DFT results

trigonal CaSnCl$_{6}$ in No. 149 was studied in mTASK, where its mean electron effective mass equals 1.37 m_e.
Pb3H4Br2 in P-3m1 was studied in DFT-PBEsol (remark: without LO-TO splitting), where its highest zone-center phonon frequency equals 781 cm-1.